We ran PBEsol+DMFT on CuNi₃O (Pm3̄m) and found that its maximum long-time d-shell magnetic moment in the paramagnetic phase is 0.243 Bohr magnetons and its largest equal-time local magnetic moment of any d shell is 1.017 Bohr magnetons.

When the (110) AuRu₄Sc₅ surface (P4/mmm) (4.5 Å thin film) is calculated with DFT (PBEsol), the specific surface energy is 1.82 J m⁻².

We ran DFT (r2SCAN) on the (100) Ru₄TiGe₃ surface (I4/mmm) (10.6 Å thin film) and found that its average nearest-neighbor distance is 2.530 Å, its distance between the top and bottom atomic planes of the slab is 8.957 Å and its shortest interatomic contact is 2.444 Å.

We ran DFT (PBEsol) on Y3Sc2InN6 (Pmm2) and found that its calculated energy gap is 0.43 eV.

We ran N12 on Cu₄YP₂ (P4₂/mnm) and found that its N(E) within ~0.4 eV of EF is 0.248 states/eV per atom.

When Sn₂W₄TeS₇Se₄ (P1) (two widely spaced dopants) is calculated with r2SCAN+rVV10 (remark: doubtful: the reference from which the result counts may be unsound), the pair binding energy (negative = bound) is 0.277 eV.

When potassium tin tribromide (KSnBr₃) (Cmcm) is calculated with PET-OMAD-S (machine-learned potential), the formation energy from the elements is -1.29 eV per atom.

When Ag substituting for Pd (site 2 of 3) in Sr2Pd4CuGe3 (C222) (1 in 12) is calculated with DFT (r2SCAN), the ΔE_sub is 1.13 eV.